Calculated properties

1. Fe2AsSe3 (C2/m), no spin: r2SCAN+rVV10 density ρ 7.35 g/cc, cohesive energy of the solid 3.78 eV/atom